Simulation summary

Calculations on SrRu₂GeAs (I4mm) with GGA-PBEsol yield an average DOS within approximately ±0.4 eV of the Fermi level of 0.498 states/eV per atom. Calculations on the Zr_W defect (site 2 of 2) in intermetallic W₂Mo₇Pt₃ (Pm) (site fraction 1/4) with GGA-PBEsol yield an average DOS within approximately ±0.4 eV of the Fermi level of 0.867 states/eV per atom.